formula	system	functional	remark	E_ads of the molecule (negative = bound) [eV]
amorphous SiO2 surface bearing 4.1 OH groups per nm²	dicarbonyl(cyclopentadienyl)(ethyl)ruthenium adsorbed on a full inhibitor layer of (dimethylamino)trimethylsilane (bound by SiMe3(NMe2) + H* → SiC3H9* + C2H7N; 2.8 per nm²), less one molecule per cell,, cell footprint 1.45 nm²	ωB97M-V//r2SCAN+rVV10	not checked against measurements; one patch of a glass that a learned potential made; the slab has a lower form	-0.77
clean (110) facet of W	WOCl4 adsorbed, cell footprint 1.13 nm²	RPBE//r2SCAN+rVV10	not checked against measurements; the adsorbed molecule has a nearly broken bond	-2.63
clean (0001) facet of Ru	(2,4-dimethylpentadienyl)(ethylcyclopentadienyl)ruthenium adsorbed on a full inhibitor layer of acetic acid (bound by AcOH → C2H3O2* + ½ H2; 7.6 per nm²), less one molecule per cell,, cell footprint 1.57 nm²	optB88-vdW//r2SCAN+rVV10	not checked against measurements	-0.72
a-Si3N4 slab terminated by NH2 (4.3 nm⁻²) and NH (4.3 nm⁻²)	(1-ethyl-1,4-cyclohexadiene)(ethylbenzene)ruthenium adsorbed on a full inhibitor layer of acetylacetone (enol) (bound by Hacac + NH2* → C5H7O2* + NH3; 3.4 per nm²), cell footprint 1.16 nm²	rev-vdW-DF2//r2SCAN+rVV10	not checked against measurements; crowded by its periodic images; one patch of a glass that a learned potential made; the slab has a lower form	-0.83
clean (111) facet of Cu	HfCl4 adsorbed on a full inhibitor layer of methanesulfonic acid (bound by MeSO3H → CH3SO3* + ½ H2; 5.4 per nm²), cell footprint 1.48 nm²	optB88-vdW//r2SCAN+rVV10	not checked against measurements; the reference layer relaxed to a lower form	-1.12
amorphous Al2O3 surface bearing 7.2 OH groups per nm²	MoO2Cl2 adsorbed on a full inhibitor layer of (diethylamino)trimethylsilane (bound by SiMe3(NEt2) + H* → SiC3H9* + C4H11N; 2.7 per nm²), cell footprint 1.11 nm²	optB88-vdW//r2SCAN+rVV10	not checked against measurements; one patch of a glass that a learned potential made; the slab has a lower form	-0.64